formula, space group, theory, result
LaYZr2, P4mm, r2SCAN meta-GGA, "bare plasma frequency ωpl 2.97 eV; vF,rms 3.09 ×10⁵ m/s; ρ·λ 18.7 ×10⁻¹⁶ Ω m²; lowest free-carrier plasma energy 2.66 eV; largest intraband plasma frequency 3.52 eV; best-axis ρλ 14.5 ×10⁻¹⁶ Ω m²"
BiTe4Y5, "Immm, no. 71", r²SCAN+rVV10, "bare plasma frequency ωpl 4.67 eV; vF,rms 6.92 ×10⁵ m/s; ρ·λ 16.5 ×10⁻¹⁶ Ω m²; lowest free-carrier plasma energy 4.30 eV; largest intraband plasma frequency 5.22 eV; best-axis ρλ 13.7 ×10⁻¹⁶ Ω m²"
CuIrTa, "Imm2, no. 44", r2SCAN meta-GGA, "bare plasma frequency ωpl 4.98 eV; vF,rms 5.29 ×10⁵ m/s; ρ·λ 11.1 ×10⁻¹⁶ Ω m²; lowest free-carrier plasma energy 2.83 eV; largest intraband plasma frequency 6.26 eV; best-axis ρλ 6.45 ×10⁻¹⁶ Ω m²"
Zr4BiSb, I4mm, r2SCAN meta-GGA, "bare plasma frequency ωpl 3.51 eV; vF,rms 4.20 ×10⁵ m/s; ρ·λ 18.0 ×10⁻¹⁶ Ω m²; lowest free-carrier plasma energy 2.39 eV; largest intraband plasma frequency 3.96 eV; best-axis ρλ 14.7 ×10⁻¹⁶ Ω m²"
Ba3Bi2F, "Cmcm, no. 63", r²SCAN+rVV10, "bare plasma frequency ωpl 2.39 eV; vF,rms 5.43 ×10⁵ m/s; ρ·λ 53.2 ×10⁻¹⁶ Ω m²; lowest free-carrier plasma energy 0.12 eV; largest intraband plasma frequency 3.28 eV; best-axis ρλ 34.1 ×10⁻¹⁶ Ω m²"
CuLa4Zn3, "P4/mmm, no. 123", r2SCAN meta-GGA, "bare plasma frequency ωpl 4.03 eV; vF,rms 4.16 ×10⁵ m/s; ρ·λ 15.9 ×10⁻¹⁶ Ω m²; lowest free-carrier plasma energy 3.16 eV; largest intraband plasma frequency 4.40 eV; best-axis ρλ 13.5 ×10⁻¹⁶ Ω m²"
Pt9Ti2Y, "P4/mmm, no. 123", r2SCAN meta-GGA, "bare plasma frequency ωpl 2.76 eV; vF,rms 3.84 ×10⁵ m/s; ρ·λ 27.6 ×10⁻¹⁶ Ω m²; lowest free-carrier plasma energy 2.41 eV; largest intraband plasma frequency 2.92 eV; best-axis ρλ 25.3 ×10⁻¹⁶ Ω m²"
SrLa8Ir4, C2/m, r2SCAN meta-GGA, "bare plasma frequency ωpl 1.86 eV; vF,rms 2.40 ×10⁵ m/s; ρ·λ 37.3 ×10⁻¹⁶ Ω m²; lowest free-carrier plasma energy 1.54 eV; largest intraband plasma frequency 2.07 eV; best-axis ρλ 32.3 ×10⁻¹⁶ Ω m²"
Sc2CoPd, P4/mmm, r2SCAN meta-GGA, "bare plasma frequency ωpl 5.26 eV; vF,rms 6.68 ×10⁵ m/s; ρ·λ 12.4 ×10⁻¹⁶ Ω m²; lowest free-carrier plasma energy 4.73 eV; largest intraband plasma frequency 5.50 eV; best-axis ρλ 11.3 ×10⁻¹⁶ Ω m²"
Ca2InOSr, "P4/mmm, no. 123", r²SCAN+rVV10, "bare plasma frequency ωpl 3.21 eV; vF,rms 4.30 ×10⁵ m/s; ρ·λ 23.6 ×10⁻¹⁶ Ω m²; lowest free-carrier plasma energy 1.80 eV; largest intraband plasma frequency 3.72 eV; best-axis ρλ 17.1 ×10⁻¹⁶ Ω m²"
Au4Ge3La2Zn, "P-4m2, no. 115", r2SCAN meta-GGA, "bare plasma frequency ωpl 4.39 eV; vF,rms 6.58 ×10⁵ m/s; ρ·λ 18.1 ×10⁻¹⁶ Ω m²; lowest free-carrier plasma energy 3.69 eV; largest intraband plasma frequency 4.70 eV; best-axis ρλ 15.4 ×10⁻¹⁶ Ω m²"
Al2Si4Sr3, "C2/m, no. 12", r2SCAN meta-GGA, "bare plasma frequency ωpl 3.73 eV; vF,rms 6.08 ×10⁵ m/s; ρ·λ 22.5 ×10⁻¹⁶ Ω m²; lowest free-carrier plasma energy 2.38 eV; largest intraband plasma frequency 4.72 eV; best-axis ρλ 14.9 ×10⁻¹⁶ Ω m²"
IrScTi, "Pnma, no. 62", r2SCAN meta-GGA, "bare plasma frequency ωpl 2.69 eV; vF,rms 2.31 ×10⁵ m/s; ρ·λ 17.1 ×10⁻¹⁶ Ω m²; lowest free-carrier plasma energy 2.11 eV; largest intraband plasma frequency 3.18 eV; best-axis ρλ 13.0 ×10⁻¹⁶ Ω m²"
AgCdCl6Mn, "P-31c, no. 163", r²SCAN+U, "bare plasma frequency ωpl 1.06 eV; vF,rms 2.08 ×10⁵ m/s; ρ·λ 94.9 ×10⁻¹⁶ Ω m²; lowest free-carrier plasma energy 0.96 eV; largest intraband plasma frequency 1.24 eV; best-axis ρλ 72.3 ×10⁻¹⁶ Ω m²"
AlMgZr2, "P4/mmm, no. 123", r2SCAN meta-GGA, "bare plasma frequency ωpl 3.71 eV; vF,rms 4.25 ×10⁵ m/s; ρ·λ 16.2 ×10⁻¹⁶ Ω m²; lowest free-carrier plasma energy 2.06 eV; largest intraband plasma frequency 4.31 eV; best-axis ρλ 12.4 ×10⁻¹⁶ Ω m²"
Co3Ir3Nb2, "P-6m2, no. 187", r2SCAN meta-GGA, "bare plasma frequency ωpl 3.06 eV; vF,rms 3.14 ×10⁵ m/s; ρ·λ 19.8 ×10⁻¹⁶ Ω m²; lowest free-carrier plasma energy 2.81 eV; largest intraband plasma frequency 3.17 eV; best-axis ρλ 19.7 ×10⁻¹⁶ Ω m²"
Mo3Si4Tb2, "P21/c, no. 14", r2SCAN meta-GGA, "bare plasma frequency ωpl 1.55 eV; vF,rms 2.23 ×10⁵ m/s; ρ·λ 50.7 ×10⁻¹⁶ Ω m²; lowest free-carrier plasma energy 1.44 eV; largest intraband plasma frequency 1.65 eV; best-axis ρλ 45.8 ×10⁻¹⁶ Ω m²"
Co2Ge4Ho3, "C2/m, no. 12", r2SCAN meta-GGA, "bare plasma frequency ωpl 2.24 eV; vF,rms 2.78 ×10⁵ m/s; ρ·λ 30.1 ×10⁻¹⁶ Ω m²; lowest free-carrier plasma energy 1.74 eV; largest intraband plasma frequency 2.58 eV; best-axis ρλ 23.6 ×10⁻¹⁶ Ω m²"
AuCu6Ga2, "Immm, no. 71", r2SCAN meta-GGA, "bare plasma frequency ωpl 6.53 eV; vF,rms 8.67 ×10⁵ m/s; ρ·λ 10.6 ×10⁻¹⁶ Ω m²; lowest free-carrier plasma energy 5.70 eV; largest intraband plasma frequency 7.70 eV; best-axis ρλ 8.21 ×10⁻¹⁶ Ω m²"
Nb4Ru5Zr, "P4/mmm, no. 123", r2SCAN meta-GGA, "bare plasma frequency ωpl 4.71 eV; vF,rms 3.60 ×10⁵ m/s; ρ·λ 8.98 ×10⁻¹⁶ Ω m²; lowest free-carrier plasma energy 3.88 eV; largest intraband plasma frequency 5.08 eV; best-axis ρλ 7.57 ×10⁻¹⁶ Ω m²"
Hf8ON2, C2/m, r2SCAN meta-GGA, "bare plasma frequency ωpl 2.48 eV; vF,rms 3.05 ×10⁵ m/s; ρ·λ 26.5 ×10⁻¹⁶ Ω m²; lowest free-carrier plasma energy 2.39 eV; largest intraband plasma frequency 2.60 eV; best-axis ρλ 24.5 ×10⁻¹⁶ Ω m²"
AuCa2Rh4Sb3, "P-4m2, no. 115", r2SCAN meta-GGA, "bare plasma frequency ωpl 3.63 eV; vF,rms 4.28 ×10⁵ m/s; ρ·λ 17.0 ×10⁻¹⁶ Ω m²; lowest free-carrier plasma energy 3.19 eV; largest intraband plasma frequency 3.84 eV; best-axis ρλ 15.2 ×10⁻¹⁶ Ω m²"
Sr3Pt2Si4, C2/m, r2SCAN meta-GGA, "bare plasma frequency ωpl 3.84 eV; vF,rms 7.17 ×10⁵ m/s; ρ·λ 26.1 ×10⁻¹⁶ Ω m²; lowest free-carrier plasma energy 0.89 eV; largest intraband plasma frequency 5.49 eV; best-axis ρλ 13.3 ×10⁻¹⁶ Ω m²"
Au2Co2Zr7, "Imm2, no. 44", r2SCAN meta-GGA, "bare plasma frequency ωpl 2.41 eV; vF,rms 2.40 ×10⁵ m/s; ρ·λ 22.3 ×10⁻¹⁶ Ω m²; lowest free-carrier plasma energy 1.48 eV; largest intraband plasma frequency 3.54 eV; best-axis ρλ 10.8 ×10⁻¹⁶ Ω m²"
Al3La3Sn2, "Cmcm, no. 63", r2SCAN meta-GGA, "bare plasma frequency ωpl 2.27 eV; vF,rms 3.25 ×10⁵ m/s; ρ·λ 32.8 ×10⁻¹⁶ Ω m²; lowest free-carrier plasma energy 2.19 eV; largest intraband plasma frequency 2.36 eV; best-axis ρλ 31.7 ×10⁻¹⁶ Ω m²"
CuPd12Sc3, "P4/mmm, no. 123", r2SCAN meta-GGA, "bare plasma frequency ωpl 3.81 eV; vF,rms 3.11 ×10⁵ m/s; ρ·λ 13.8 ×10⁻¹⁶ Ω m²; lowest free-carrier plasma energy 2.91 eV; largest intraband plasma frequency 4.19 eV; best-axis ρλ 11.8 ×10⁻¹⁶ Ω m²"
GeNiRh4Zn2, "P4/mmm, no. 123", r2SCAN meta-GGA, "bare plasma frequency ωpl 4.05 eV; vF,rms 5.62 ×10⁵ m/s; ρ·λ 20.6 ×10⁻¹⁶ Ω m²; lowest free-carrier plasma energy 3.94 eV; largest intraband plasma frequency 4.11 eV; best-axis ρλ 19.2 ×10⁻¹⁶ Ω m²"
PdPt3Si4, "Pm, no. 6", r2SCAN meta-GGA, "bare plasma frequency ωpl 4.79 eV; vF,rms 7.49 ×10⁵ m/s; ρ·λ 16.8 ×10⁻¹⁶ Ω m²; lowest free-carrier plasma energy 4.24 eV; largest intraband plasma frequency 5.18 eV; best-axis ρλ 14.1 ×10⁻¹⁶ Ω m²"
BaRhPdSi2, I-4m2, r2SCAN meta-GGA, "bare plasma frequency ωpl 4.00 eV; vF,rms 4.46 ×10⁵ m/s; ρ·λ 14.8 ×10⁻¹⁶ Ω m²; lowest free-carrier plasma energy 2.92 eV; largest intraband plasma frequency 4.44 eV; best-axis ρλ 11.7 ×10⁻¹⁶ Ω m²"
Sr2Rh4ZnGe3, P-4m2, r2SCAN meta-GGA, "bare plasma frequency ωpl 3.88 eV; vF,rms 5.22 ×10⁵ m/s; ρ·λ 17.4 ×10⁻¹⁶ Ω m²; lowest free-carrier plasma energy 3.05 eV; largest intraband plasma frequency 4.23 eV; best-axis ρλ 14.5 ×10⁻¹⁶ Ω m²"
CrFeGeRu, "F-43m, no. 216", r2SCAN meta-GGA, "bare plasma frequency ωpl 0.50 eV; vF,rms 1.41 ×10⁵ m/s; ρ·λ 356 ×10⁻¹⁶ Ω m²"
Ga3N3Nb2Zr4, "C2/c, no. 15", r2SCAN meta-GGA, "bare plasma frequency ωpl 3.10 eV; vF,rms 3.56 ×10⁵ m/s; ρ·λ 20.1 ×10⁻¹⁶ Ω m²; lowest free-carrier plasma energy 2.07 eV; largest intraband plasma frequency 3.65 eV; best-axis ρλ 15.1 ×10⁻¹⁶ Ω m²"